Calculated properties

r2SCAN+rVV10 gives MoO2Cl2 adsorbed on a full inhibitor layer of butyl(dimethylamino)dimethylsilane (bound by SiMe2(nBu)(NMe2) + H* → SiC6H15* + C2H7N; 2.1 per nm²), less one molecule per cell, on amorphous SiO₂ with 4.1 OH/nm² (A = 1.45 nm² per cell) (remark: not checked against measurements; one patch of a glass that a learned potential made; the slab has a lower form) a molecular adsorption energy (negative if bound) of -0.69 eV.

optB88-vdW//r2SCAN+rVV10 predicts that dichlorobis(cyclopentadienyl)hafnium adsorbed on a full inhibitor layer of acetic acid (bound by AcOH → C2H3O2* + ½ H2; 7.6 per nm²), less one molecule per cell, on bare Ru(0001) surface (A = 1.57 nm² per cell) (remark: not checked against measurements) has a molecular adsorption energy (negative if bound) of -0.64 eV.

rev-vdW-DF2//r2SCAN+rVV10 gives WOCl4 adsorbed on bare W(110) surface (A = 1.13 nm² per cell) (remark: this method missed its lab check on desorption; the adsorbed molecule has a nearly broken bond) a molecular adsorption energy (negative if bound) of -4.69 eV.

HSE06-D3(BJ)//r2SCAN+rVV10 gives imidazole adsorbed on amorphous Si₃N₄ surface with 4.3 NH₂ nm⁻² and 4.3 NH nm⁻² (A = 1.16 nm² per cell) (remark: not checked against measurements; one patch of a glass that a learned potential made; the slab has a lower form) a molecular adsorption energy (negative if bound) of -1.03 eV.